DFT results

Calculations on HgTe$_{3}$Zn$_{2}$ (P1) with r²SCAN+rVV10 yield a mean electron effective mass of 0.09 electron masses.
Calculations on LiS$_{2}$Sm (R$\bar{3}$m) with MACE-MPA-0 (machine-learned potential) yield a bulk modulus of 44 GPa.